{"compound": "SiGe2P4", "space_group": "P21/m", "method": "PBEsol", "mass per unit volume [g cm⁻³]": 3.146, "avg. NN distance r_NN [Å]": 2.288, "lattice constant a [Å]": 9.758, "b [Å]": 3.762, "lattice parameter c [Å]": 9.773, "β (conventional cell) [°]": 119.0}
{"compound": "TeSe3", "space_group": "P4/mmm", "method": "r2SCAN", "mass per unit volume [g cm⁻³]": 6.084, "avg. NN distance r_NN [Å]": 2.890}
{"compound": "spinel CuV2S4", "system": "-1% biaxial strain in the (110) plane", "method": "PBEsol", "mass per unit volume [g cm⁻³]": 4.290, "avg. NN distance r_NN [Å]": 2.241, "distance from sulfur to the closest atom in its first coordination shell [Å]": 2.189, "first-shell S bond distance (max.) [Å]": 2.372, "lattice strain Δd/d_0 of the (110) planes [%]": 1.465, "experiment": "unstrained CuV2S4 (spinel, Fd-3m): density = 4.12 g/cm³ (X-ray density)"}
{"compound": "Na2CsS3", "space_group": "Amm2", "method": "PBE", "mass per unit volume [g cm⁻³]": 2.455, "avg. NN distance r_NN [Å]": 2.594, "lattice constant a [Å]": 5.801, "b [Å]": 14.44, "lattice parameter c [Å]": 8.883, "mean Cs-site bond distance (CN = 6) [Å]": 3.450}
{"compound": "BaPbTi2O6", "space_group": "Amm2", "method": "PBE", "mass per unit volume [g cm⁻³]": 6.707, "avg. NN distance r_NN [Å]": 2.025, "lattice constant a [Å]": 7.893, "b [Å]": 5.745, "lattice parameter c [Å]": 5.856, "mean Ti-site bond distance (CN = 6) [Å]": 2.037}
{"compound": "NaLiCl2", "space_group": "Amm2", "method": "PBEsol", "mass per unit volume [g cm⁻³]": 2.058, "avg. NN distance r_NN [Å]": 2.493, "lattice constant a [Å]": 3.672, "b [Å]": 3.520, "lattice parameter c [Å]": 12.59, "mean Li-site bond distance (CN = 5) [Å]": 2.569}
{"compound": "Sn3Pb5Si4", "space_group": "P3m1", "method": "PBEsol", "mass per unit volume [g cm⁻³]": 7.183, "avg. NN distance r_NN [Å]": 2.745, "lattice constant a [Å]": 3.786, "lattice parameter c [Å]": 28.02, "mean Pb-site bond distance (CN = 4) [Å]": 3.167}
{"compound": "β-GaN", "method": "PBEsol", "mass per unit volume [g cm⁻³]": 6.117, "avg. NN distance r_NN [Å]": 1.947, "lattice constant a [Å]": 4.497, "mean N-site bond distance (CN = 4) [Å]": 1.947, "experiment": "density = 6.095 g/cm³ (zincblende), a = 4.52 Å (3C, 298 K)"}
{"compound": "Mn2STe", "space_group": "R-3m", "method": "PBE", "remark": "not the ground state", "mass per unit volume [g cm⁻³]": 5.802, "avg. NN distance r_NN [Å]": 2.611, "lattice constant a [Å]": 3.759, "lattice parameter c [Å]": 18.91, "mean Mn-site bond distance (CN = 6) [Å]": 2.691}
{"compound": "RuPtS4", "space_group": "Cmmm", "method": "PBEsol", "mass per unit volume [g cm⁻³]": 6.711, "avg. NN distance r_NN [Å]": 2.316, "lattice constant a [Å]": 7.496, "b [Å]": 7.551, "lattice parameter c [Å]": 3.710, "mean Pt-site bond distance (CN = 6) [Å]": 2.359}
{"compound": "TaNbCr4", "space_group": "F-43m", "system": "-2% biaxial strain in the (001) plane", "method": "PBEsol", "mass per unit volume [g cm⁻³]": 10.09, "avg. NN distance r_NN [Å]": 2.517, "distance from niobium to the closest atom in its first coordination shell [Å]": 2.798, "first-shell Nb bond distance (max.) [Å]": 2.955, "lattice strain Δd/d_0 of the (001) planes [%]": 2.388}
{"compound": "CaSrZr2O6", "space_group": "Amm2", "method": "PBE", "mass per unit volume [g cm⁻³]": 4.668, "avg. NN distance r_NN [Å]": 2.117, "lattice constant a [Å]": 8.257, "b [Å]": 5.830, "lattice parameter c [Å]": 6.002, "mean Ca-site bond distance (CN = 12) [Å]": 2.937}
{"compound": "Ga2AsSb", "space_group": "R3m", "method": "PBEsol", "mass per unit volume [g cm⁻³]": 5.447, "avg. NN distance r_NN [Å]": 2.515, "lattice constant a [Å]": 4.169, "lattice parameter c [Å]": 40.84, "mean Ga-site bond distance (CN = 4) [Å]": 2.554}
{"compound": "Ga2InBN4", "space_group": "P-6m2", "method": "rev-vdW-DF2", "mass per unit volume [g cm⁻³]": 4.303, "avg. NN distance r_NN [Å]": 1.861, "lattice constant a [Å]": 3.222, "lattice parameter c [Å]": 13.78, "mean In-site bond distance (CN = 3) [Å]": 1.860}
{"compound": "Mg4Bi2BrCl", "space_group": "P2/m", "method": "PBE", "remark": "doubtful: the cells may differ in a second way, such as a distortion that only some of them made, so their differences needn't come from the stated change", "mass per unit volume [g cm⁻³]": 3.855, "avg. NN distance r_NN [Å]": 2.564, "lattice constant a [Å]": 7.885, "b [Å]": 4.598, "lattice parameter c [Å]": 7.947, "β (conventional cell) [°]": 109.5}
{"compound": "PbZnSeTe", "space_group": "P3m1", "method": "PBEsol", "mass per unit volume [g cm⁻³]": 6.054, "avg. NN distance r_NN [Å]": 2.622, "lattice constant a [Å]": 4.315, "lattice parameter c [Å]": 8.149, "mean Pb-site bond distance (CN = 4) [Å]": 3.000}
{"compound": "ZrTiO4", "space_group": "I41/a", "method": "PBEsol", "mass per unit volume [g cm⁻³]": 5.288, "avg. NN distance r_NN [Å]": 1.895, "lattice constant a [Å]": 4.950, "lattice parameter c [Å]": 10.41, "mean Ti-site bond distance (CN = 4) [Å]": 1.846, "experiment": "ZrTiO4 (orthorhombic, Pbcn): density = 5.15 g/cm³ (theoretical density from unit cell)"}
{"compound": "CaZnCd2F8", "space_group": "Immm", "method": "PBEsol", "mass per unit volume [g cm⁻³]": 4.603, "avg. NN distance r_NN [Å]": 2.118, "lattice constant a [Å]": 6.830, "b [Å]": 7.109, "lattice parameter c [Å]": 7.167, "mean Ca-site bond distance (CN = 6) [Å]": 2.244}
{"compound": "BaPb3Al2Ta2O12", "space_group": "I4mm", "method": "r2SCAN", "mass per unit volume [g cm⁻³]": 9.163, "avg. NN distance r_NN [Å]": 2.096, "lattice constant a [Å]": 5.606, "lattice parameter c [Å]": 15.76, "mean Ta-site bond distance (CN = 6) [Å]": 1.985}
{"compound": "In3AlAs4", "space_group": "P3m1", "method": "PBEsol", "mass per unit volume [g cm⁻³]": 5.195, "avg. NN distance r_NN [Å]": 2.565, "lattice constant a [Å]": 4.224, "lattice parameter c [Å]": 13.89, "mean As-site bond distance (CN = 4) [Å]": 2.593}
{"compound": "Sn3Si3C2", "space_group": "P3m1", "method": "PBEsol", "mass per unit volume [g cm⁻³]": 5.505, "avg. NN distance r_NN [Å]": 2.167, "lattice constant a [Å]": 3.113, "lattice parameter c [Å]": 16.69, "average first-shell bond length around the Sn site [Å]": 2.901}
{"compound": "Li2AgSbO4", "space_group": "P-6m2", "method": "PBEsol", "mass per unit volume [g cm⁻³]": 4.992, "avg. NN distance r_NN [Å]": 2.060, "lattice constant a [Å]": 3.645, "lattice parameter c [Å]": 8.889, "mean Sb-site bond distance (CN = 5) [Å]": 2.042}
{"compound": "LaInSc2O6", "space_group": "R3", "method": "PBEsol", "mass per unit volume [g cm⁻³]": 5.191, "avg. NN distance r_NN [Å]": 2.120, "lattice constant a [Å]": 5.715, "lattice parameter c [Å]": 14.92, "mean In-site bond distance (CN = 6) [Å]": 2.240}
{"compound": "CuIn", "space_group": "Imma", "method": "PBEsol", "mass per unit volume [g cm⁻³]": 8.624, "avg. NN distance r_NN [Å]": 2.605, "lattice constant a [Å]": 2.939, "b [Å]": 4.408, "lattice parameter c [Å]": 10.61, "mean Cu-site bond distance (CN = 10) [Å]": 2.794}
{"compound": "KCeTiO4", "space_group": "P4/nmm", "method": "PBEsol", "mass per unit volume [g cm⁻³]": 5.043, "avg. NN distance r_NN [Å]": 2.077, "lattice constant a [Å]": 3.812, "lattice parameter c [Å]": 13.19, "mean Ce-site bond distance (CN = 9) [Å]": 2.549}
{"compound": "HfZr4S5Se5", "space_group": "P3m1", "method": "PBE+D3(BJ)", "mass per unit volume [g cm⁻³]": 5.303, "avg. NN distance r_NN [Å]": 2.601, "lattice constant a [Å]": 3.677, "lattice parameter c [Å]": 29.38, "mean Zr-site bond distance (CN = 6) [Å]": 2.604}
{"compound": "LuYSc2O6", "space_group": "P4/mmm", "method": "PBEsol", "mass per unit volume [g cm⁻³]": 6.005, "avg. NN distance r_NN [Å]": 2.141, "lattice constant a [Å]": 3.962, "lattice parameter c [Å]": 7.924, "mean Lu-site bond distance (CN = 12) [Å]": 2.789}
{"compound": "HfZrW2Re2", "space_group": "Imm2", "method": "PBEsol", "mass per unit volume [g cm⁻³]": 15.97, "avg. NN distance r_NN [Å]": 2.788, "lattice constant a [Å]": 5.311, "b [Å]": 5.313, "lattice parameter c [Å]": 7.444, "mean Re-site bond distance (CN = 6) [Å]": 2.648}
{"compound": "InVC2", "space_group": "R3m", "method": "PBE", "mass per unit volume [g cm⁻³]": 5.587, "avg. NN distance r_NN [Å]": 1.960, "lattice constant a [Å]": 3.440, "lattice parameter c [Å]": 16.51, "mean In-site bond distance (CN = 4) [Å]": 2.224}
{"compound": "Sr2SbH", "space_group": "P4/mmm", "method": "PBEsol", "mass per unit volume [g cm⁻³]": 4.234, "avg. NN distance r_NN [Å]": 2.796, "lattice constant a [Å]": 5.203, "lattice parameter c [Å]": 4.318, "mean H-site bond distance (CN = 4) [Å]": 2.601}
{"compound": "Ge2ScInS5", "space_group": "P3m1", "method": "r²SCAN+rVV10", "mass per unit volume [g cm⁻³]": 3.909, "avg. NN distance r_NN [Å]": 2.526, "lattice constant a [Å]": 3.715, "lattice parameter c [Å]": 33.07, "mean Sc-site bond distance (CN = 6) [Å]": 2.607}
{"compound": "InW3", "space_group": "Fm-3m", "method": "PBEsol", "mass per unit volume [g cm⁻³]": 16.63, "avg. NN distance r_NN [Å]": 2.785, "lattice constant a [Å]": 6.432, "mean W-site bond distance (CN = 8) [Å]": 2.785}